Compound	Space group	System	Functional	Remark	Result
MgSnTe	F-43m, cubic	-	HSE06 hybrid DFT	-	calculated VBM–CBM gap 0.00 eV
Zr4TiNb3Ge4	I-42m, tetragonal	-	HSE06 hybrid DFT	without LO-TO splitting	maximum zone-center phonon frequency (no LO-TO splitting) 326 cm⁻¹
RbLa2TlSe4	P-6m2, hexagonal	-	r2SCAN meta-GGA	-	volume 33.4 A^3/atom
Sc3CoAl3Ge2	P-62m	-	MACE-MPA-0 (machine-learned potential)	-	volume 16.8 A^3/atom
HfSnO4	I-4m2, tetragonal	-	SevenNet-0 (machine-learned potential)	-	heat of formation -2.58 eV per atom
CdHgZn2S4	I-4, tetragonal	-	Stillinger-Weber (force field)	-	volume 22.3 A^3/atom
Ti2CoAl3	R-3m	-	HSE06 hybrid DFT	-	calculated VBM–CBM gap 0.00 eV
Cs3AgTe	P6_3/m, hexagonal	-	GGA-PBEsol	without LO-TO splitting	maximum zone-center phonon frequency (no LO-TO splitting) 156 cm⁻¹
Ba4RhAsBrCl	P2/m, monoclinic	+1% uniaxial strain parallel to [010]	r2SCAN meta-GGA	-	longest center-to-vertex distance in the Rh coordination polyhedron 3.135 Å; average transverse strain -0.303 %
TaS	I4_1md, tetragonal	-	optB86b-vdW	-	density of states within about 0.2 eV of the Fermi energy 0.491 states/eV per atom; average band velocity magnitude at E_F 5.131 10⁵ m/s
ZrTiV2Si2	P4mm, tetragonal	-	r2SCAN meta-GGA	-	crystal density 5.342 g/cm3; mean nearest-neighbour (NN) spacing 2.578 Å; a-axis lattice constant 3.606 Å; c 7.105 Å; mean distance between the vanadium site and the 8 closest atoms 2.543 Å
Ga4P3Sb	R3m, rhombohedral	-	r2SCAN meta-GGA	-	heat of formation -0.39 eV per atom